First-principles data

Crystal, Functional, Remark, Result
"P63mc GaN (10-10)/Fm-3m RbI (110) heterointerface, coincidence cell 3", r²SCAN+rVV10 with HSE06 band edges, -, valence band offset Ev(GaN) − Ev(RbI) 0.733 eV; conduction band offset Ec(GaN) − Ec(RbI) -0.673 eV
"F-43m GaN (100)/F-43m ScAuSn (100) heterointerface, coincidence cell 2", r²SCAN+rVV10 with HSE06 band edges, -, valence band offset Ev(GaN) − Ev(ScAuSn) -2.70 eV; conduction band offset Ec(GaN) − Ec(ScAuSn) 0.147 eV
BeTe (110)–TaC interface, r²SCAN with HSE06 band edges, this method failed a lab check: a barrier's change between two contacts on one III–V crystal; this method failed a lab check: a barrier's change between two nitrides or other such compounds on Si or Ge, Schottky barrier Φn 1.70 eV; Schottky barrier Φp 0.706 eV
"Pm-3m ScPt3 (100) with a P4/mmm TiAl (110) overlayer, coincidence cell 2", r²SCAN+rVV10, -, work of separation 5.66 J m⁻²; shortest nearest-neighbour distance across the interface 2.63 Å; CPD -1.06 eV